Formula, System, Method, d_NN(Y–Ge) at q = 0 [Å], "Y off-site displacement, q = 0 [Å]", d_NN(Y–Ge) at q = -1 [Å], "Y off-site displacement, q = -1 [Å]"
germanium, substitutional Y atom, DD-RSH-CAM, 2.75, 1.14, 2.78, 1.18